Calculated properties

Crystal  Symmetry  System  Method  Result
Sr2Sb2O2S3  C2/c  -  r²SCAN+rVV10  computed Kane energy of the transition across the least direct gap 0.58 eV
Cs2ScInBr6  Fm-3m  gap: G0W0, wavelength: 589, thickness: 500  r²SCAN+rVV10  computed Kane energy of the transition across the least direct gap 0.06 eV
ThTe2BrCl  P-1  -  r²SCAN+D4  computed Kane energy of the transition across the least direct gap 0.03 eV
TeSe  P3_221  gap: HSE06, wavelength: 589, thickness: 500  r²SCAN+D4  computed Kane energy of the transition across the least direct gap 3.31 eV
3R-copper aluminum oxide  -  -  r²SCAN+rVV10  computed Kane energy of the transition across the least direct gap 3.07 eV
Hg6TaTe4F9  R3  -  r²SCAN  computed Kane energy of the transition across the least direct gap 0.06 eV
PtRhSBr5  P-1  gap: HSE06, wavelength: 589, thickness: 500  r²SCAN+rVV10  computed Kane energy of the transition across the least direct gap 0.00 eV
Hg3Ge2O5  C2  -  r²SCAN  computed Kane energy of the transition across the least direct gap 3.16 eV
germanium telluride  Cmc2_1  -  r²SCAN+rVV10  computed Kane energy of the transition across the least direct gap 6.42 eV
Na2AgAs  Cmcm  -  r²SCAN  computed Kane energy of the transition across the least direct gap 0.89 eV
Hg3Ge3Si5O17  P1  -  r²SCAN  computed Kane energy of the transition across the least direct gap 0.03 eV
Rb3Ga5Al4  I-4m2  -  r²SCAN  computed Kane energy of the transition across the least direct gap 1.71 eV; computed height of the onset of absorption above the band gap 0.16 eV
BaCuScTe3  Cmcm  -  r²SCAN  computed Kane energy of the transition across the least direct gap 0.29 eV
RbCd4As3  P4/mmm  -  r²SCAN+rVV10  computed Kane energy of the transition across the least direct gap 3.18 eV; computed height of the onset of absorption above the band gap 0.20 eV
InAl3Se4  R3m  -  r²SCAN+rVV10  computed Kane energy of the transition across the least direct gap 0.23 eV
palladium selenate  C2/c  -  r²SCAN+rVV10  computed Kane energy of the transition across the least direct gap 0.01 eV
niobium oxide dibromide  P-1  -  r²SCAN+D4  computed Kane energy of the transition across the least direct gap 0.07 eV
NaAs  P2_1/c  gap: G0W0, wavelength: 589, thickness: 100  r²SCAN  computed Kane energy of the transition across the least direct gap 0.78 eV
Sr2P2Se6  P21/c  -  r²SCAN  computed Kane energy of the transition across the least direct gap 0.20 eV
lithium zinc arsenide  P6_3mc  gap: HSE06, wavelength: 1550, thickness: 500  r²SCAN  computed Kane energy of the transition across the least direct gap 6.32 eV
Y6PtBr10  P-1  -  r²SCAN+rVV10  computed Kane energy of the transition across the least direct gap 0.37 eV
Cs2BeGeSe4  Fddd  gap: HSE06, wavelength: 345, thickness: 500  r²SCAN+rVV10  computed Kane energy of the transition across the least direct gap 0.01 eV
Sn2Nb2O7  I4_1  -  r²SCAN  computed Kane energy of the transition across the least direct gap 0.60 eV
YAgS2  Pnma  -  r²SCAN  computed Kane energy of the transition across the least direct gap 1.05 eV